B2GP-PLYP-D3(BJ)//ωB97X-D3(BJ) predicts that the gas-phase dissociative ionization e⁻ + P(vinyl)3 → P(vinyl)2 + C2H3⁺ + 2 e⁻ (remark: not checked against measurements) has a thermochemical threshold at 0 K of 11.74 eV.